At the r²SCAN+rVV10 level, gallium bismuth phosphide (Ga₂BiP) [I4̄2d] shows a V/N of 25.0 Å³/atom.
According to r²SCAN+U, BaMnP₂O₇ [P1̄] has a largest atom-resolved magnetic moment of 4.19 μ_B, a magnetisation μ0M of 0.00 T and a lowest energy among non-FM spin configurations, referenced to FM of -3 meV per magnetic atom.
At the strained cells' stresses (r²SCAN) level, uranium vanadium oxide (U₂V₂O₁₁) [P2₁/c] shows an input longitudinal modulus for the AMSET calculation of 69 GPa.
At the r²SCAN+rVV10 level, the (201̄) facet of chromium fluoride (Cr₂F₅) [C2/c] shows a surface energy σ of 0.86 J m-2.
At the r²SCAN+rVV10 level, Tl₃AsS₃ [R3m] shows a formation energy from the elements of -0.39 eV/atom.
At the r2SCAN level, the (101̄1) facet of Ti-Ni compound Ti₇Ni₆ [R3̄m] shows a surface energy σ of 2.31 J m-2.
At the r2SCAN level, the (103) facet of cerium tantalum nitride (Ce₃Ta₂N₆) [I4/mmm] shows a surface energy σ of 1.38 J m-2.
At the HSE06 level, magnesium beryllium selenide (MgBe₂Se₃) [Cc] shows a calculated minimum direct energy gap of 3.85 eV and a calculated band gap with SOC of 3.43 eV.